| Crystal | Symmetry | System | Theory | Computed band gap [eV] |
|---|---|---|---|---|
| trigonal La2Ga2ZnCd | P-3m1 | - | HSE06 | 0.00 |
| monoclinic HfTiGe2O8 | C2/m | using the HfSnGe2O8 cell parameters | MN15-L | 2.25 |